Relaxed structures from a DFT study of CH on S's site in free-standing monolayer 1T-ZrS2

They can include metastable forms and reference structures, such as a clean host or a free molecule. Learned potentials proposed many of the starting structures, and made any amorphous part.

A slab (CHS71Zr36, charge -1), relaxed in r2SCAN+rVV10:
109
Lattice="22.0701 0 0 -11.035 19.1132 0 0 0 19" pbc="T T F"
S 1.871 1.044 7.731
S 20.199 1.045 7.732
S 0 4.286 7.733
S 5.531 1.052 7.79
S 9.199 1.056 7.819
S 12.871 1.056 7.819
S 16.539 1.051 7.791
S 3.678 4.248 7.764
S 7.366 4.248 7.792
S 11.035 4.243 7.81
S 14.704 4.248 7.793
S 18.393 4.248 7.766
S 5.522 7.442 7.793
S 9.197 7.435 7.798
S 12.873 7.434 7.799
S 16.548 7.442 7.794
S -1.836 7.451 7.792
S 1.835 7.451 7.791
S -3.674 10.625 7.821
S 0 10.626 7.829
S 3.674 10.625 7.82
S 7.352 10.622 7.81
S 11.035 10.618 7.799
S 14.718 10.622 7.81
S -5.51 13.805 7.82
S -1.837 13.806 7.834
S 1.838 13.806 7.834
S 5.51 13.805 7.82
S 9.191 13.796 7.793
S 12.879 13.797 7.793
S -7.34 16.984 7.791
S -3.672 16.987 7.827
S 0 16.988 7.833
S 3.673 16.987 7.827
S 7.34 16.984 7.791
S 11.036 16.99 7.764
Zr 3.655 0.014 9.216
Zr 18.415 0.014 9.218
Zr 5.472 3.191 9.194
Zr 16.598 3.191 9.195
Zr 0.001 6.346 9.218
Zr 3.661 6.33 9.195
Zr 18.41 6.329 9.196
Zr 7.346 6.366 9.23
Zr 11.035 6.368 9.238
Zr 14.724 6.366 9.231
Zr 9.193 9.559 9.238
Zr 12.877 9.56 9.238
Zr 11.035 12.755 9.231
Zr 9.223 15.966 9.195
Zr 12.846 15.965 9.195
Zr 7.346 0.008 9.266
Zr 11.035 0.005 9.268
Zr 14.724 0.008 9.266
Zr 0.001 0.144 9.261
Zr -1.715 3.116 9.265
Zr 1.716 3.116 9.263
Zr 9.184 3.184 9.251
Zr 12.886 3.184 9.251
Zr -5.51 9.548 9.252
Zr -1.84 9.544 9.268
Zr 1.841 9.544 9.267
Zr 5.51 9.549 9.252
Zr -3.682 12.741 9.269
Zr 0 12.737 9.274
Zr 3.682 12.741 9.269
Zr -7.361 12.754 9.252
Zr 7.362 12.755 9.252
Zr -5.529 15.934 9.267
Zr -1.843 15.931 9.274
Zr 1.844 15.931 9.274
Zr 5.53 15.934 9.266
C 0.001 2.124 10.165
S 3.662 2.123 10.663
S 7.339 2.139 10.676
S 11.035 2.133 10.695
S 14.731 2.139 10.676
S 18.408 2.122 10.664
S -1.829 5.297 10.665
S 1.83 5.297 10.664
S 5.505 5.303 10.66
S 9.191 5.316 10.681
S 12.879 5.316 10.682
S 16.565 5.302 10.661
S -3.682 8.473 10.678
S 0 8.481 10.688
S 3.682 8.473 10.677
S 7.36 8.488 10.682
S 11.035 8.495 10.679
S 14.711 8.488 10.682
S -5.525 11.677 10.696
S -1.842 11.676 10.709
S 1.843 11.676 10.709
S 5.525 11.677 10.696
S 9.204 11.682 10.682
S 12.867 11.682 10.682
S -7.378 14.874 10.677
S -3.684 14.867 10.709
S 0 14.867 10.713
S 3.685 14.867 10.709
S 7.378 14.874 10.676
S 11.035 14.882 10.66
S -9.203 18.068 10.663
S -5.531 18.06 10.686
S -1.842 18.058 10.708
S 1.842 18.058 10.708
S 5.531 18.06 10.687
S 9.203 18.067 10.662
H 0.003 2.127 11.269

A slab (CHS71Zr36, charge -1), relaxed in HSE06:
109
Lattice="22.0655 0 0 -11.0328 19.1093 0 0 0 19" pbc="T T F"
S 1.872 1.046 7.739
S 20.194 1.047 7.741
S 0 4.285 7.744
S 5.529 1.05 7.793
S 9.198 1.055 7.822
S 12.869 1.055 7.823
S 16.537 1.051 7.797
S 3.676 4.246 7.769
S 7.366 4.247 7.795
S 11.034 4.241 7.813
S 14.702 4.246 7.798
S 18.39 4.245 7.774
S -1.834 7.447 7.799
S 1.833 7.448 7.797
S 5.522 7.44 7.795
S 9.196 7.432 7.802
S 12.871 7.432 7.803
S 16.545 7.44 7.799
S -3.673 10.622 7.825
S 0 10.623 7.832
S 3.674 10.622 7.823
S 7.351 10.619 7.814
S 11.033 10.614 7.802
S 14.716 10.619 7.815
S -5.508 13.801 7.824
S -1.837 13.802 7.837
S 1.837 13.802 7.837
S 5.51 13.801 7.822
S 9.189 13.792 7.796
S 12.878 13.791 7.795
S -7.337 16.982 7.794
S -3.671 16.982 7.83
S 0 16.984 7.836
S 3.672 16.983 7.83
S 7.339 16.982 7.795
S 11.032 16.985 7.767
Zr 3.655 0.013 9.216
Zr 18.412 0.014 9.219
Zr 5.469 3.189 9.189
Zr 9.181 3.183 9.247
Zr 12.883 3.183 9.248
Zr 16.594 3.191 9.195
Zr 0.002 6.344 9.221
Zr 3.661 6.328 9.19
Zr 18.407 6.327 9.195
Zr 7.345 6.363 9.226
Zr 11.033 6.366 9.234
Zr 14.721 6.364 9.228
Zr 5.51 9.546 9.248
Zr 9.191 9.556 9.235
Zr 12.875 9.557 9.235
Zr -7.359 12.751 9.25
Zr 7.361 12.752 9.248
Zr 11.033 12.752 9.225
Zr 9.222 15.963 9.191
Zr 12.842 15.962 9.187
Zr 7.345 0.007 9.261
Zr 11.033 0.004 9.264
Zr 14.722 0.008 9.263
Zr 0.001 0.15 9.261
Zr -1.713 3.114 9.269
Zr 1.713 3.113 9.265
Zr -5.508 9.545 9.25
Zr -1.84 9.541 9.264
Zr 1.841 9.542 9.263
Zr -3.681 12.738 9.267
Zr 0 12.734 9.271
Zr 3.682 12.738 9.265
Zr -5.529 15.93 9.263
Zr -1.843 15.927 9.27
Zr 1.844 15.927 9.27
Zr 5.529 15.93 9.261
C 0.001 2.122 10.158
S 5.504 5.301 10.648
S 11.034 14.878 10.648
S 3.665 2.121 10.655
S 7.338 2.137 10.664
S 11.033 2.132 10.685
S 14.727 2.137 10.667
S 18.401 2.121 10.659
S -1.83 5.298 10.66
S 1.833 5.298 10.657
S 9.189 5.314 10.67
S 12.876 5.314 10.671
S 16.561 5.301 10.652
S -3.681 8.472 10.668
S 0.001 8.481 10.68
S 3.682 8.471 10.666
S 7.358 8.485 10.671
S 11.033 8.493 10.668
S 14.708 8.486 10.672
S -5.523 11.674 10.687
S -1.841 11.673 10.699
S 1.843 11.673 10.698
S 5.524 11.674 10.685
S 9.202 11.679 10.671
S 12.864 11.679 10.671
S -7.377 14.871 10.665
S -3.683 14.863 10.698
S 0 14.863 10.702
S 3.684 14.863 10.697
S 7.376 14.87 10.665
S -9.199 18.061 10.652
S -5.527 18.055 10.677
S -1.841 18.053 10.697
S 1.841 18.053 10.697
S 5.527 18.054 10.677
S 9.2 18.06 10.654
H 0.009 2.142 11.261

A slab (CHS71Zr36, charge -2, net moment 1 μB), relaxed in r2SCAN+rVV10:
109
Lattice="22.0701 0 0 -11.035 19.1132 0 0 0 19" pbc="T T F"
S 1.877 1.046 7.733
S 20.199 1.045 7.73
S 0.004 4.29 7.735
S 5.535 1.055 7.799
S 9.201 1.059 7.825
S 12.873 1.059 7.826
S 16.54 1.055 7.794
S 11.038 4.246 7.82
S 18.395 4.248 7.772
S 3.683 4.25 7.774
S 7.37 4.251 7.799
S 14.706 4.251 7.796
S 5.524 7.444 7.803
S 9.201 7.437 7.811
S 12.875 7.437 7.806
S 16.553 7.443 7.802
S -1.836 7.453 7.795
S 1.841 7.453 7.799
S -3.673 10.626 7.817
S 0.004 10.627 7.834
S 3.678 10.626 7.821
S 7.355 10.623 7.821
S 11.038 10.618 7.801
S 14.721 10.623 7.819
S -5.509 13.805 7.819
S -1.833 13.807 7.837
S 1.839 13.807 7.833
S 5.514 13.806 7.824
S 9.194 13.797 7.798
S 12.882 13.799 7.8
S -7.338 16.985 7.79
S -3.669 16.991 7.831
S 0.002 16.99 7.829
S 3.675 16.989 7.83
S 7.344 16.984 7.79
S 11.037 16.99 7.769
Zr 3.661 0.008 9.224
Zr 18.415 0.014 9.22
Zr 5.477 3.192 9.208
Zr 16.595 3.196 9.203
Zr 3.665 6.335 9.21
Zr 18.41 6.334 9.207
Zr 0.001 6.356 9.224
Zr 7.351 6.369 9.245
Zr 14.724 6.372 9.242
Zr 11.038 12.752 9.24
Zr 9.225 15.963 9.202
Zr 12.848 15.962 9.204
Zr 7.35 0.007 9.273
Zr 11.037 0.004 9.275
Zr 14.724 0.008 9.269
Zr 0.003 0.144 9.257
Zr -1.714 3.119 9.264
Zr 1.719 3.119 9.267
Zr 9.187 3.186 9.263
Zr 12.886 3.186 9.262
Zr 11.039 6.372 9.254
Zr -1.841 9.55 9.274
Zr 1.842 9.549 9.275
Zr -5.509 9.552 9.262
Zr 5.514 9.552 9.264
Zr 9.197 9.562 9.253
Zr 12.88 9.562 9.252
Zr -3.68 12.741 9.275
Zr 0 12.739 9.278
Zr 3.683 12.742 9.275
Zr -7.358 12.754 9.261
Zr 7.364 12.755 9.261
Zr -5.525 15.929 9.27
Zr -1.843 15.93 9.277
Zr 1.843 15.93 9.277
Zr 5.528 15.932 9.268
C 0.002 2.124 10.165
S 3.662 2.122 10.674
S 7.34 2.138 10.688
S 11.037 2.132 10.713
S 14.732 2.137 10.685
S 18.412 2.122 10.671
S -1.826 5.293 10.671
S 1.828 5.295 10.673
S 5.506 5.303 10.674
S 9.193 5.316 10.699
S 12.88 5.315 10.694
S 16.568 5.302 10.675
S -3.68 8.472 10.687
S 0.001 8.482 10.703
S 3.683 8.472 10.689
S 7.361 8.489 10.704
S 11.036 8.494 10.695
S 14.713 8.489 10.704
S -5.524 11.677 10.706
S -1.841 11.677 10.722
S 1.843 11.676 10.718
S 5.526 11.678 10.71
S 9.203 11.684 10.695
S 12.869 11.684 10.699
S -7.376 14.876 10.685
S -3.682 14.867 10.724
S 0 14.866 10.719
S 3.685 14.867 10.722
S 7.378 14.876 10.684
S 11.037 14.883 10.676
S -9.205 18.071 10.668
S -5.53 18.059 10.697
S -1.842 18.057 10.716
S 1.844 18.058 10.717
S 5.531 18.059 10.69
S 9.206 18.071 10.668
H -0.002 2.131 11.27

A slab (CHS71Zr36, charge +2, net moment 1 μB), relaxed in HSE06:
109
Lattice="22.0655 0 0 -11.0328 19.1093 0 0 0 19" pbc="T T F"
S 1.931 0.885 7.945
S -0.105 4.411 7.941
S 5.552 1.027 8.037
S 3.58 4.189 7.978
S 18.295 4.327 8.042
S 1.83 7.478 8.032
S 11.056 16.861 8.049
S 9.212 1.052 8.086
S 12.911 1.068 8.11
S 7.317 4.219 8.051
S 11.019 4.234 8.089
S 14.709 4.252 8.119
S 5.474 7.412 8.051
S 9.165 7.416 8.07
S 12.845 7.426 8.091
S -1.888 7.501 8.051
S 16.492 7.47 8.066
S -3.692 10.641 8.072
S 3.681 10.637 8.084
S 7.339 10.611 8.092
S 11.014 10.599 8.095
S 14.689 10.606 8.078
S 0.014 10.651 8.073
S 12.876 13.734 8.074
S -5.504 13.778 8.076
S -1.814 13.816 8.079
S 1.87 13.827 8.096
S 5.545 13.832 8.111
S 9.199 13.796 8.126
S -7.32 16.907 8.06
S -3.642 16.98 8.079
S 0.037 16.999 8.098
S 3.731 17.015 8.124
S 16.674 1.055 8.204
S 7.416 17.094 8.207
S 20.54 1.24 8.453
Zr 1.618 3.058 9.28
Zr 5.431 3.165 9.44
Zr 3.62 6.305 9.438
Zr 0.01 6.449 9.439
Zr -7.282 19.078 9.446
Zr 7.38 -0.001 9.526
Zr 11.048 0.01 9.533
Zr 14.73 0.029 9.546
Zr 9.161 3.18 9.512
Zr 12.855 3.2 9.537
Zr -1.953 3.532 9.501
Zr 7.308 6.341 9.474
Zr 10.997 6.36 9.512
Zr 14.671 6.382 9.543
Zr -3.755 6.51 9.488
Zr 5.497 9.528 9.513
Zr 9.168 9.527 9.515
Zr 12.845 9.539 9.532
Zr -5.541 9.594 9.518
Zr -1.832 9.605 9.487
Zr 1.851 9.576 9.52
Zr -7.333 12.699 9.523
Zr 3.694 12.747 9.532
Zr 7.361 12.717 9.542
Zr -3.654 12.753 9.507
Zr 0.023 12.763 9.516
Zr -9.111 15.787 9.498
Zr -5.469 15.905 9.494
Zr -1.807 15.932 9.519
Zr 1.872 15.943 9.539
Zr 5.551 15.925 9.548
Zr -10.789 18.837 9.504
Zr 16.529 3.222 9.587
Zr 11.024 12.698 9.551
Zr 9.217 15.888 9.595
Zr 18.398 0.005 9.774
C -0.412 1.885 9.813
H -0.837 1.637 10.805
S 3.508 2.124 10.809
S 1.753 5.162 10.807
S 7.291 2.134 10.915
S 5.443 5.266 10.886
S 9.145 5.301 10.933
S 3.654 8.431 10.913
S -0.003 8.523 10.925
S 7.324 8.453 10.934
S -3.684 8.55 10.95
S -1.821 11.702 10.947
S -5.491 18.029 10.932
S 11.013 2.134 10.957
S 14.704 2.147 10.987
S 18.435 2.257 11.009
S 12.841 5.319 10.966
S 16.542 5.377 10.967
S -1.851 5.467 10.974
S 11.005 8.475 10.955
S 14.7 8.51 10.961
S 9.187 11.643 10.972
S -5.497 11.686 10.961
S 1.855 11.692 10.958
S 5.514 11.653 10.959
S 12.883 11.657 10.966
S -7.307 14.826 10.957
S 7.371 14.844 10.992
S 11.089 14.82 10.976
S -3.646 14.862 10.95
S 0.03 14.878 10.961
S 3.711 14.879 10.973
S -9.063 17.959 10.981
S 9.333 18.021 11.013
S -1.816 18.053 10.961
S 1.871 18.068 10.973
S 5.533 18.057 11.059

A slab (CHS71Zr36, charge +1, net moment 2 μB), relaxed in HSE06:
109
Lattice="22.0655 0 0 -11.0328 19.1093 0 0 0 19" pbc="T T F"
S 1.868 1.041 7.649
S 20.19 1.04 7.649
S -0.003 4.282 7.65
S 5.542 1.082 7.827
S 16.516 1.082 7.827
S 3.738 4.281 7.765
S 18.319 4.282 7.762
S -1.877 7.444 7.826
S 1.87 7.443 7.827
S -7.363 16.947 7.826
S 7.356 16.948 7.826
S 11.029 16.909 7.762
S 9.198 1.079 7.889
S 12.86 1.079 7.89
S 7.357 4.259 7.907
S 11.029 4.261 7.93
S 14.699 4.259 7.907
S 5.528 7.427 7.907
S 16.529 7.428 7.907
S -3.702 10.611 7.889
S -0.004 10.618 7.861
S 3.694 10.611 7.888
S 7.366 10.606 7.929
S 14.692 10.606 7.929
S -5.533 13.783 7.889
S -1.848 13.796 7.879
S 1.84 13.796 7.879
S 5.526 13.783 7.889
S 9.199 13.785 7.906
S 12.859 13.785 7.906
S -3.678 16.982 7.862
S -0.004 16.99 7.88
S 3.671 16.982 7.862
S 9.196 7.432 7.953
S 12.862 7.432 7.953
S 11.029 10.607 7.952
Zr 1.873 3.205 8.99
Zr 20.184 3.206 8.985
Zr 11.03 19.063 8.985
Zr -0.004 6.376 9.18
Zr -7.352 19.102 9.181
Zr 7.345 19.103 9.182
Zr 5.526 3.173 9.308
Zr 9.194 3.185 9.346
Zr 12.863 3.185 9.347
Zr 16.531 3.174 9.305
Zr -3.681 6.385 9.306
Zr 3.672 6.384 9.308
Zr -1.84 9.559 9.286
Zr 1.832 9.559 9.286
Zr 5.516 9.555 9.345
Zr 16.541 9.555 9.346
Zr -3.681 12.738 9.317
Zr -0.004 12.74 9.305
Zr 3.674 12.738 9.318
Zr 7.351 12.733 9.346
Zr 14.707 12.732 9.346
Zr -9.183 15.914 9.306
Zr -5.513 15.921 9.286
Zr -1.84 15.921 9.306
Zr 1.833 15.921 9.306
Zr 5.506 15.922 9.286
Zr 9.175 15.914 9.304
Zr -3.677 19.101 9.287
Zr -0.004 19.107 9.319
Zr 3.67 19.102 9.287
Zr 7.351 6.367 9.367
Zr 11.029 6.37 9.39
Zr 14.707 6.367 9.368
Zr 9.192 9.551 9.39
Zr 12.865 9.551 9.39
Zr 11.029 12.738 9.367
C -0.005 2.12 10.255
S 3.542 2.134 10.593
S 18.517 2.137 10.59
S -1.79 5.184 10.59
S 1.781 5.185 10.592
S -9.277 18.152 10.59
S 9.27 18.153 10.59
S 7.317 2.108 10.746
S 14.742 2.109 10.745
S 5.47 5.282 10.749
S 16.588 5.281 10.748
S -0.004 8.435 10.682
S -3.653 8.467 10.745
S 3.645 8.467 10.745
S -1.837 11.662 10.735
S 1.83 11.662 10.735
S -7.366 14.897 10.745
S -3.691 14.872 10.736
S -0.004 14.86 10.739
S 3.683 14.872 10.736
S 7.359 14.898 10.744
S 11.029 14.91 10.747
S -1.857 18.047 10.736
S 1.85 18.048 10.736
S -5.569 18.073 10.683
S 5.562 18.074 10.683
S 11.029 2.111 10.771
S 9.177 5.291 10.8
S 12.88 5.291 10.801
S 7.332 8.488 10.8
S 11.029 8.491 10.824
S 14.726 8.488 10.8
S -5.512 11.681 10.77
S 5.504 11.681 10.77
S 9.184 11.694 10.8
S 12.874 11.694 10.799
H -0.007 2.118 11.351

A slab (CHS71Zr36, charge +1), relaxed in HSE06:
109
Lattice="22.0655 0 0 -11.0328 19.1093 0 0 0 19" pbc="T T F"
S 1.93 0.895 7.931
S -0.105 4.419 7.931
S 5.556 1.04 8.039
S 3.586 4.201 7.981
S 18.28 4.337 8.049
S 1.834 7.486 8.039
S 11.051 16.858 8.048
S 9.215 1.066 8.104
S 12.908 1.082 8.131
S 7.323 4.231 8.074
S 11.02 4.246 8.123
S 5.481 7.421 8.073
S 9.171 7.425 8.107
S 12.846 7.433 8.136
S -1.897 7.504 8.063
S 16.484 7.473 8.099
S -3.702 10.642 8.092
S 3.685 10.643 8.103
S 7.343 10.616 8.123
S 11.016 10.604 8.136
S 14.684 10.608 8.114
S 0.013 10.655 8.083
S 12.869 13.735 8.099
S -5.513 13.778 8.092
S -1.817 13.821 8.09
S 1.87 13.832 8.111
S 5.546 13.833 8.13
S -7.328 16.91 8.063
S -3.643 16.989 8.084
S 0.036 17.008 8.111
S 3.728 17.023 8.136
S 16.668 1.067 8.216
S 14.702 4.265 8.152
S 9.2 13.795 8.151
S 7.413 17.097 8.215
S 20.533 1.245 8.445
Zr 1.619 3.065 9.27
Zr 3.619 6.311 9.45
Zr 0.011 6.457 9.436
Zr -7.279 19.085 9.435
Zr 7.38 0.005 9.533
Zr 5.43 3.174 9.45
Zr 9.157 3.186 9.54
Zr -1.955 3.538 9.484
Zr 7.305 6.348 9.501
Zr -3.757 6.517 9.51
Zr 5.493 9.533 9.539
Zr -5.542 9.601 9.55
Zr -1.831 9.613 9.494
Zr 1.849 9.584 9.532
Zr -7.334 12.705 9.55
Zr -3.653 12.76 9.517
Zr 0.02 12.769 9.526
Zr -9.112 15.792 9.51
Zr -5.468 15.912 9.494
Zr -1.809 15.937 9.527
Zr -10.79 18.843 9.482
Zr 11.043 0.014 9.551
Zr 14.722 0.033 9.557
Zr 12.849 3.205 9.57
Zr 16.522 3.226 9.608
Zr 10.992 6.366 9.554
Zr 14.666 6.387 9.589
Zr 9.164 9.532 9.553
Zr 12.841 9.544 9.579
Zr 7.356 12.721 9.569
Zr 11.019 12.703 9.588
Zr 3.689 12.752 9.55
Zr 1.867 15.948 9.552
Zr 5.546 15.929 9.556
Zr 9.21 15.892 9.607
Zr 18.39 0.009 9.781
C -0.412 1.892 9.799
H -0.838 1.645 10.791
S 3.498 2.123 10.805
S 1.743 5.163 10.805
S 7.28 2.135 10.929
S 5.434 5.268 10.901
S 3.644 8.433 10.928
S -0.007 8.521 10.929
S -5.502 18.038 10.93
S 11.007 2.134 10.982
S 14.706 2.146 11.009
S 18.445 2.261 11.01
S 9.138 5.304 10.964
S 12.839 5.319 11.006
S 16.55 5.375 10.993
S -1.841 5.456 10.977
S 7.317 8.457 10.963
S 11.001 8.482 10.996
S 14.704 8.517 11
S -3.677 8.552 10.97
S -5.496 11.696 10.984
S -1.825 11.705 10.955
S 1.848 11.696 10.97
S 5.507 11.661 10.981
S 9.181 11.654 11.005
S 12.883 11.671 10.999
S -7.31 14.844 10.97
S 11.085 14.84 10.993
S -3.653 14.872 10.956
S 0.023 14.883 10.969
S 3.708 14.887 10.984
S 7.366 14.858 11.008
S -9.074 17.982 10.976
S 9.336 18.038 11.01
S -1.825 18.056 10.971
S 1.869 18.072 10.985
S 5.532 18.063 11.069

A slab (CHS71Zr36, net moment 1 μB), relaxed in HSE06:
109
Lattice="22.0655 0 0 -11.0328 19.1093 0 0 0 19" pbc="T T F"
S 1.895 1.044 7.754
S 20.171 1.045 7.756
S 3.72 4.246 7.846
S 18.347 4.247 7.847
S -0.001 4.261 7.836
S 5.549 1.061 7.873
S 9.204 1.061 7.916
S 12.862 1.061 7.916
S 16.517 1.061 7.872
S 11.033 4.248 7.928
S 7.376 4.251 7.911
S 14.69 4.251 7.91
S -1.84 7.42 7.905
S 1.84 7.419 7.905
S 5.524 7.426 7.914
S 9.198 7.433 7.928
S 12.868 7.433 7.928
S 16.543 7.426 7.914
S -3.68 10.606 7.921
S 0 10.603 7.919
S 3.681 10.606 7.92
S 7.358 10.614 7.924
S 11.033 10.618 7.925
S 14.709 10.614 7.925
S -5.515 13.791 7.916
S -1.838 13.788 7.921
S 1.838 13.788 7.921
S 5.516 13.791 7.915
S 9.197 13.804 7.904
S 12.87 13.804 7.905
S -7.342 16.966 7.872
S -3.671 16.974 7.909
S 0 16.979 7.918
S 3.671 16.974 7.909
S 7.343 16.966 7.872
S 11.033 17.007 7.855
Zr 0 0.155 9.241
Zr 1.843 3.136 9.212
Zr 20.222 3.136 9.215
Zr 5.518 3.175 9.311
Zr 16.548 3.175 9.309
Zr 0 6.352 9.335
Zr 3.683 6.354 9.326
Zr 18.383 6.354 9.327
Zr -1.841 9.541 9.346
Zr 1.842 9.541 9.345
Zr 11.033 12.757 9.342
Zr -5.52 15.92 9.342
Zr -1.839 15.916 9.348
Zr 1.839 15.916 9.347
Zr 5.52 15.92 9.341
Zr -9.214 15.966 9.303
Zr 9.215 15.965 9.302
Zr -7.352 19.103 9.264
Zr -3.674 19.102 9.335
Zr 3.674 19.102 9.334
Zr 7.352 19.103 9.264
Zr 9.195 3.18 9.357
Zr 12.871 3.18 9.357
Zr 7.359 6.363 9.354
Zr 11.033 6.369 9.363
Zr 14.708 6.363 9.353
Zr 5.523 9.551 9.356
Zr 9.196 9.559 9.36
Zr 12.87 9.559 9.36
Zr 16.543 9.552 9.356
Zr -3.68 12.732 9.354
Zr 0 12.729 9.355
Zr 3.681 12.732 9.353
Zr -7.363 12.753 9.351
Zr 7.364 12.752 9.351
Zr 0 19.103 9.353
C 0 2.143 10.218
S 3.645 2.114 10.709
S 18.419 2.113 10.71
S -1.831 5.227 10.719
S 1.832 5.226 10.717
S -9.228 18.12 10.695
S -5.537 18.058 10.746
S 5.537 18.058 10.745
S 9.228 18.12 10.694
S 7.343 2.116 10.769
S 11.033 2.115 10.79
S 14.723 2.116 10.768
S 5.508 5.288 10.765
S 9.192 5.303 10.792
S 12.875 5.303 10.792
S 16.558 5.287 10.765
S -3.676 8.465 10.774
S 0.001 8.463 10.772
S 3.676 8.465 10.773
S 7.355 8.488 10.789
S 11.033 8.495 10.794
S 14.711 8.488 10.789
S -5.521 11.675 10.784
S -1.84 11.661 10.783
S 1.841 11.66 10.783
S 5.522 11.675 10.784
S 9.199 11.691 10.783
S 12.867 11.691 10.784
S -7.375 14.885 10.761
S -3.683 14.859 10.78
S 0 14.853 10.782
S 3.683 14.859 10.779
S 7.375 14.885 10.76
S 11.033 14.901 10.754
S -1.843 18.04 10.779
S 1.844 18.04 10.779
H 0.003 2.537 11.246

A slab (CHS71Zr36, net moment 1 μB), relaxed in HSE06:
109
Lattice="22.0655 0 0 -11.0328 19.1093 0 0 0 19" pbc="T T F"
S 1.936 0.889 7.944
S -0.099 4.418 7.941
S 3.585 4.193 7.997
S 18.282 4.334 8.039
S 11.056 16.851 8.044
S 5.556 1.032 8.053
S 9.214 1.057 8.109
S 12.908 1.074 8.125
S 7.317 4.221 8.081
S 11.016 4.238 8.119
S 14.699 4.256 8.133
S 5.476 7.411 8.083
S 9.167 7.416 8.104
S 12.839 7.423 8.114
S -1.894 7.508 8.073
S 1.834 7.481 8.054
S 16.483 7.464 8.079
S -3.693 10.641 8.096
S 0.012 10.648 8.102
S 3.685 10.635 8.112
S 7.34 10.606 8.122
S 11.009 10.592 8.116
S 14.677 10.597 8.089
S 12.867 13.727 8.081
S -5.502 13.774 8.097
S -1.818 13.812 8.105
S 1.872 13.824 8.118
S 5.546 13.825 8.129
S 9.197 13.786 8.137
S -7.317 16.899 8.074
S -3.644 16.979 8.101
S 0.037 17.001 8.116
S 3.73 17.015 8.133
S 16.67 1.062 8.202
S 7.417 17.088 8.204
S 20.537 1.238 8.438
Zr 1.616 3.055 9.289
Zr 14.731 0.034 9.548
Zr 5.427 3.16 9.468
Zr 9.16 3.18 9.542
Zr -1.957 3.541 9.482
Zr 3.611 6.303 9.47
Zr 7.307 6.341 9.505
Zr 11.001 6.365 9.549
Zr -3.768 6.533 9.519
Zr -0.005 6.459 9.453
Zr 5.495 9.526 9.545
Zr -5.546 9.606 9.547
Zr -1.85 9.609 9.526
Zr 1.842 9.578 9.545
Zr -7.325 12.686 9.548
Zr -3.668 12.744 9.549
Zr 0.014 12.762 9.536
Zr -9.097 15.764 9.521
Zr -5.474 15.887 9.526
Zr -1.812 15.925 9.535
Zr -10.785 18.827 9.49
Zr -7.28 19.06 9.453
Zr -3.655 19.099 9.543
Zr 11.046 0.009 9.554
Zr 12.858 3.208 9.561
Zr 16.53 3.237 9.588
Zr 14.678 6.401 9.561
Zr 9.175 9.529 9.551
Zr 12.859 9.546 9.551
Zr 3.693 12.746 9.557
Zr 7.369 12.714 9.567
Zr 11.045 12.695 9.564
Zr 1.87 15.942 9.553
Zr 5.557 15.924 9.55
Zr 9.23 15.879 9.591
Zr 18.4 0.007 9.762
C -0.415 1.883 9.796
H -0.849 1.636 10.784
S 3.499 2.116 10.821
S 1.743 5.157 10.821
S 7.287 2.13 10.938
S 5.439 5.262 10.914
S 3.649 8.429 10.941
S 11.014 2.131 10.98
S 14.712 2.144 10.997
S 18.442 2.255 11.003
S 9.144 5.298 10.964
S 12.847 5.317 10.994
S -1.841 5.45 10.986
S 16.543 5.371 10.99
S 0.001 8.517 10.952
S 7.322 8.452 10.966
S 11.009 8.477 10.986
S 14.7 8.511 10.996
S -3.671 8.554 10.993
S 9.191 11.65 10.997
S -5.486 11.694 11.01
S -1.814 11.706 10.982
S 1.855 11.694 10.982
S 5.514 11.657 10.984
S 12.884 11.658 10.997
S -7.298 14.836 10.994
S 11.085 14.825 10.994
S -3.64 14.87 10.981
S 0.033 14.882 10.978
S 3.716 14.886 10.986
S 7.374 14.853 11.001
S -9.069 17.973 10.99
S -5.493 18.036 10.951
S 9.334 18.029 11.007
S -1.816 18.053 10.979
S 1.878 18.07 10.984
S 5.541 18.062 11.059
